Calculated properties

- Sr2CoIrO6 [P-1]: r2SCAN+U energy separation to the next valence band of the same spin 0.05 eV
- C16H32N6NiO14 [P-1]: r2SCAN+rVV10 energy separation to the next valence band of the same spin 0.36 eV, energy separation between the spin-up and spin-down valence-band maxima 0.11 eV
- SrCaMn2O6 (strontium calcium manganese oxide) [Cmmm]: r2SCAN+U energy separation to the next valence band of the same spin 0.00 eV
- SrNi2(PO4)2 [P-1]: r2SCAN+U energy separation to the next valence band of the same spin 0.06 eV
- Na2CoSi4O10 [P-1]: r2SCAN+U energy separation to the next valence band of the same spin 0.04 eV, energy separation between the spin-up and spin-down valence-band maxima 0.28 eV
- KEuW2O8 [C2/c]: r2SCAN energy separation to the next valence band of the same spin 0.00 eV
- Cs2LiMnS4 (cesium lithium manganese sulfide) [Fddd]: r2SCAN+rVV10 energy separation to the next valence band of the same spin 0.01 eV
- BaCoCm2O5 [Immm]: r2SCAN+U energy separation to the next valence band of the same spin 0.08 eV
- CsMnScSe3 (cesium manganese scandium selenide) [Cmcm]: r2SCAN+rVV10 energy separation to the next valence band of the same spin 0.00 eV
- LiBiUS4 [Imma]: r2SCAN+rVV10 energy separation to the next valence band of the same spin 0.05 eV
- CoIrF6 (cobalt iridium fluoride) [R-3]: r2SCAN+U energy separation to the next valence band of the same spin 0.00 eV
- SrCrVO5 (strontium chromium vanadium oxide) [C2/c]: r2SCAN+U energy separation to the next valence band of the same spin 0.14 eV